According to r2SCAN ΔSCF on HSE06 geometries, an O atom (bonded to 2 Si at 1.62 to 1.66 Å with an angle of 155°; 2.9 Å from the defect's centre; 0.4 Å into the amorphous SiO2 from the interface) at a Si dangling bond (backed by two O and one Si) with added NH2 (charge 0; 1.7 Å into the amorphous SiO2 from the interface) in a stack of SiO2 on Si(110) (remark: atoms' shifts narrowly missed their lab check; one small model of the interface) has an O 1s core-level shift relative to the same atom in the defect-free structure of 0.13 eV.

According to DD-PBE0, oxygen interstitial defect in amorphous In-Ga-Zn oxide of metal composition In:Ga:Zn = 4:1:1 (at a site where it rests at charge 0 as a peroxide ion, with O bonded to In at 2.32 Å, In at 2.35 Å, Zn at 2.49 Å, and O bonded to In at 2.24 Å, In at 2.27 Å, In at 2.62 Å) (remark: a learned potential made the glass; not checked against measurements, and a related check on crystals missed; a single hole may be bound too weakly; one site in one model; includes a lasting rearrangement of the glass) has an effective correlation energy U of -1.05 eV.

At the RPBE//r2SCAN+rVV10 level, the etch step CHF3(g) → CHF2 (on 1 As) + F (on 1 Ga) (CHF3 breaking its C-F bond) on bare In0.5Ga0.5As(110) (1.46 nm² cell) (remark: not checked against measurements; the alloy is an ordered stand-in) shows a reaction barrier measured from the adsorbed initial state of 1.48 eV, a transition state energy E$_{TS}$ referenced to the free reactants of 1.59 eV, a reverse barrier height of 1.71 eV and a largest energy rise from any state to a later one on the reaction profile (overall barrier) of 1.59 eV.

According to optB88-vdW//rev-vdW-DF2, SiH$_{3}$N(CH$_{3}$)$_{2}$* → N(CH$_{3}$)$_{2}$* + SiH$_{3}$* on CO-precovered (3.4 nm⁻²) Co/Si-terminated CoSi(100) (slab area 1.17 × 10⁻¹⁴ cm² per cell) (remark: the same calculation in rev-vdW-DF2 missed its lab check on clean surfaces' barriers; only an estimate, as no saddle converged) has a TS energy vs. gas-phase reactant of -0.93 eV.

At the r²SCAN level, an O atom (bonded to 2 In, 1 Ga and 1 Zn; 2.87 Å from the defect) at an O vacancy holding one H (charge +1; as H on metal; the missing O was bonded to 2 In, 1 Ga and 1 Zn; nearest metals In at 2.0 Å, In at 2.1 Å, Ga at 2.7 Å, Zn at 2.9 Å and Zn at 3.0 Å) in non-crystalline In–Ga–Zn oxide with [In]:[Ga]:[Zn] = 3:2:1 (remark: not checked against measurements; a learned potential made the glass; without the cell's charged background, about 0.2 eV higher per unit of positive charge; with the core hole its sign may differ) shows an initial-state ΔBE(O 1s) vs. the O mean in the defect-free film of 0.22 eV and an initial-state oxygen 1s core-electron binding energy minus that of the same atom without the defect of 0.20 eV.

At the r2SCAN on HSE06 geometries level, Si on Al's site next to Zn on Al's site in alpha-Al2O3 (space group R-3c) (charge -1, spin 1/2, about C1 symmetry, nucleus: O with 1 Si at 1.74 Å and 3 Al at 1.89 to 2.08 Å, 1.74 Å from the atom with the most spin) (remark: this charge is never the stable one; in a test radical the isotropic part was over 25% off the all-electron value) shows an isotropic ¹⁷O HFCC of -106 MHz and a ¹⁷O anisotropic hfi parameter (A∥ − a)/2 of -7.67 MHz.

At the HSE level, As substituting for the Si of a Si dangling bond back-bonded to two N and one O, near the Si$_{4}$O$_{5}$N$_{2}$/Si(001) interface (4.1 Å from interface 1 on the amorphous Si$_{4}$O$_{5}$N$_{2}$ side) (remark: one site in one model) shows a net spin polarization N↑ − N↓ in charge state 0 of 0.00 μB, a distance from the As atom to its nearest bonded neighbor, O, in the 0 charge state of 1.799 Å and an intrinsic atomic orbital charge, As atom, q = 0 of 1.12 e.

At the PBEsol on r2SCAN geometries level, an Ir atom dissolved interstitially in amorphous AlN (q = +1 e, Fermi level in mid-gap, arithmetic mean over the global-minimum sites of the cells) (remark: not checked against measurements; a learned potential made the glass; the glass settled further in some cells) shows a dissolution energy relative to bulk Ir of 2.63 eV and a solution energy with a gas-phase Ir atom as reference of -5.74 eV.

At the HSE level, Mg on Hf's site next to Ti on Hf's site in monoclinic HfO2 (space group P21/c) (charge -1, spin 1/2, about C1 symmetry, nucleus: O with 3 Hf at 2.05 to 2.19 Å, 2.61 Å from the atom with the most spin) (remark: this charge is never the stable one) shows an isotropic ¹⁷O HFCC of -15.9 MHz, a ¹⁷O anisotropic hfi parameter (A∥ − a)/2 of -11.8 MHz, a Voronoi spin population of the atom of 0.067 electrons, a l = 0 projected spin population in the atom's PAW sphere of 0.002 electrons and an atomic p spin population ρ$_{p}$ (PAW sphere) of 0.061 electrons.

At the rev-vdW-DF2 level, CH3OH adsorbed on Al/Ru-terminated RuAl(110) (remark: this method missed its lab check) shows a chemisorption or physisorption energy (negative if bound) of -0.70 eV and an energy of formation from CH$_{4}$(g), H$_{2}$O(g) and H$_{2}$(g) of 0.48 eV.

According to HSE, a nearest-neighbor $\mathrm{Si_{Al}}$–$\mathrm{Va_{Al}}$ pair in AlN (charge +1, spin 3/2, about C1 symmetry, nucleus: N with 3 Al at 1.87 to 1.89 Å, with the most spin) (remark: the ground state is unsure) has a smallest-magnitude principal value of the ¹⁴N hyperfine tensor of -3.32 MHz, a ¹⁴N A-tensor eigenvalue of intermediate magnitude of -3.36 MHz, a principal ¹⁴N hyperfine coupling constant of largest magnitude of 34.3 MHz and a core polarisation term of the ¹⁴N isotropic HFCC of -12.5 MHz.

At the harmonic transition-state theory on optB88-vdW//rev-vdW-DF2 level, MoF$_{6}$(a) → MoF$_{5}$(a) + F(a) on Si-terminated t-MoSi$_{2}$(112) predosed to a coverage of 7.3 H atoms/nm² (slab area 1.24 × 10⁻¹⁴ cm² per cell) (remark: the same calculation in rev-vdW-DF2 missed its lab check on clean surfaces' barriers; the layer rearranges into a higher form than its reference, and a lower one may exist; a ligand has nearly left the adsorbed molecule; the surface itself rearranges; the saddle is mainly another motion than the bond's breaking; may be too fast, as any rise to the separated fragments isn't counted) shows a log10 of the forward rate coefficient in s⁻¹ at 200 °C of 8.8, a log10 of the forward rate coefficient in s⁻¹ at 300 °C of 9.4 and a log10 of the forward rate coefficient in s⁻¹ at 400 °C of 9.9.

At the HSE level, Al on Sn's site next to Al on Sn's site in rutile SnO2 (space group P42/mnm) (in its lowest form at each charge) (remark: not checked against measurements) shows an acceptor ionization energy (0/1−) of 0.63 eV, a pressure coefficient of the (0/-1) charge transition level with respect to the valence band edge of -6 meV/GPa and a pressure coefficient of the energy separation from the (0/-1) level up to the CBM of 61 meV/GPa.

According to r2SCAN+rVV10, the etch step (*Si)SiF3 + Br(g) → *Si• + SiBrF3(g) (Br• breaking the last Si-Si back bond; once the site has reacted with 2 F2) on Si(100)-(2×1), with one F on each dimer atom (1.18 nm² cell) (remark: this method missed its lab check on barriers; a barrierless path may exist; semilocal DFT tends to lower or remove radicals' barriers; without the halogen atom's spin-orbit coupling) has an apparent activation barrier relative to the separated reactants of 0.13 eV.

At the HSE06 on r2SCAN geometries level, rutile GeO$_{2}$ (P42/mnm) doped with Ta on 4.17% of the Ge sites (1.5×10²¹ cm⁻³) (periodic neutral impurities, r2SCAN lattice of the undoped host, spin-orbit coupling neglected) (remark: not checked against measurements) shows a mean energy of the lowest minority-spin Ta d level in the conduction band above the valence band edge of 6.23 eV, a bottom edge of the lowest Ta d level (minority spin) in the CB relative to the VBM of 6.07 eV, a lowest minority-spin Ta d CB resonance, upper edge above E$_{v}$ of 6.37 eV, an occupation of the lowest minority-spin Ta d level in the conduction band of 0.0 % and a Ta-projected weight of the lowest spin-minority Ta d state in the conduction band of 46 %.

According to GGA-PBEsol, Ti$_{36}$Al$_{24}$C$_{40}$ in amorphous form (melt-quench model) (remark: some light atoms bonded to each other; not fully relaxed; a learned potential made the glass) has a mass density ρ of 3.98 g/cm3.

At the G0W0@ωB97X-D3(BJ)//ωB97X-D3(BJ) level, gaseous Ta(SH)5 (name: pentakis(sulfanyl)tantalum) (remark: not checked against measurements) shows a negative of the energy of occupied level 7 relative to vacuum, counted from the highest, degenerate levels grouped of 11.7 eV, a negative of the energy of occupied level 8 relative to vacuum, counted from the highest, degenerate levels grouped of 11.9 eV, a negative of the energy of occupied level 9 relative to vacuum, counted from the highest, degenerate levels grouped of 12.3 eV, a negative of the energy of occupied level 10 relative to vacuum, counted from the highest, degenerate levels grouped of 13.8 eV, a negative of the energy of occupied level 11 relative to vacuum, counted from the highest, degenerate levels grouped of 14.3 eV and a negative of the energy of occupied level 12 relative to vacuum, counted from the highest, degenerate levels grouped of 14.8 eV.

At the r2SCAN on HSE06 geometries level, a nearest-neighbor $\mathrm{Mg_{In}}$–$\mathrm{Sn_{In}}$ pair in c-In$_{2}$O$_{3}$ (charge +1, spin 1/2, on the In site with 6 O at a mean 2.18 Å and the In site with 6 O at a mean 2.19 Å, about C1 symmetry, nucleus: In with 6 O at 2.11 to 2.29 Å, 2.29 Å from the atom with the most spin) (remark: the isotropic part lacks core polarization) shows an isotropic hyperfine coupling constant a$_{iso}$ for ¹¹⁵In of -59.9 MHz and a ¹¹⁵In anisotropic HF coupling A$_{aniso}$ (A∥ = A$_{iso}$ + 2A_aniso) of -2.33 MHz.

According to PBEsol ΔSCF on r2SCAN geometries, a nearest-neighbor $\mathrm{Mg_{Ga}}$–$\mathrm{Va_{As}}$ pair in GaAs (charge 0, atom: Mg with 3 As at 2.60 to 2.64 Å and 1 Ga at 3.15 Å, part of the defect) (remark: such values missed their lab check, which had only other elements; one k-point can split like atoms by about 0.3 eV; the frozen core may make Mg's shifts 10 to 20% too large) has a Mg 2p core-level binding energy shift relative to substitutional Mg on the Ga site in charge state -1 of 1.00 eV.

According to r2SCAN+rVV10, SrZrO$_{3}$ (perovskite, 8 f.u.) with 1 Bi-for-Sr and 1 Na-for-Sr substitutions (minimum-energy configuration among those sampled, fully optimized, P1 symmetry, a ≤ b ≤ c in pseudocubic notation) (remark: this method missed its lab check; functionals give different space groups; the cell is polar, so this may be a frozen ferroelectric's response; its force constants are noisier than usual) has a soft phonon frequency for polarization along a of 100 cm^-1, a soft-mode frequency along the b axis of 47 cm^-1, a frequency of the c-polarised soft phonon of 54 cm^-1, a soft-mode fraction of the ionic dielectric constant along a of 0.11, a relative contribution of the soft mode to the lattice dielectric constant along b of 0.34 and a soft-mode fraction of the ionic dielectric constant along c of 0.17.

At the HSE06 on r2SCAN geometries level, an H atom (of a hydroxyl; nearest O at 0.972 and 2.34 Å; its O has Ga at 1.93 Å (which has 5 O), Zn at 1.98 Å (4 O), Zn at 2.31 Å (5 O)) at interstitial H (charge -1; as a hydroxyl; nearest metals Zn at 2.4 Å, Ga at 2.4 Å, Zn at 2.4 Å, Zn at 2.6 Å and Ga at 3.2 Å) in Ga-Zn-O in the amorphous phase (Ga:Zn at. ratio 1:1) (remark: such values missed their lab check, which had only other elements; a learned potential made the glass; metals trap two of the electrons; includes a lasting rearrangement of the glass) shows a ²H NMR quadrupolar coupling parameter C_Q of 0.278 MHz and an EFG asymmetry parameter η of 0.05.

At the HSE level, a Si atom (bonded to 1 O at 1.68 Å and 3 Si at 2.39 to 2.49 Å; 1.3 Å from the defect's centre; 0.3 Å into the Si from the Si/SiO2 interface at the channel's upper face) at an O vacancy (charge 0; 0.1 Å into the amorphous SiO2 from the Si/SiO2 interface at the channel's upper face) in a stack of ZrO2/SiO2 on Si(001) (remark: one small model of the interface) shows a ground-state intrinsic atomic orbital charge q$_{IAO}$ of Si of 0.56 e.

At the HSE level, the $\mathrm{Bi_{Si}}$ defect in beta-Si$_{3}$N$_{4}$ (charge 0, spin 1/2, about Cs symmetry, nucleus: Bi with 4 N at 2.09 to 2.11 Å, part of the defect, 2.11 Å from the atom with the most spin) (remark: this charge is never the stable one; the isotropic part lacks core polarization) shows an isotropic hyperfine constant a$_{iso}$ of bismuth-209 of 24879 MHz and a b for ²⁰⁹Bi (A∥ = a + 2b) of -38.5 MHz.

According to PW6B95-D3(BJ)//ωB97X-D3(BJ) (ωB97X-V for some structures), the gas-phase oxygen transfer Ru(cymene) + N2O → RuO(cymene) + N2 (cymene: p-cymene) (remark: the same calculation in ωB97M-V missed its lab check on transition metals' reaction enthalpies) has a molar reaction enthalpy Δ$_{r}$H at T = 298 K of -327.6 kJ/mol.